Computed values

r²SCAN gives an isolated sheet of AlIn4GaTe3Se3 (biaxial strain ε_∥ = -1.5%) (remark: doubtful) a hole effective mass (harmonic mean over directions) of 3.151 m_e.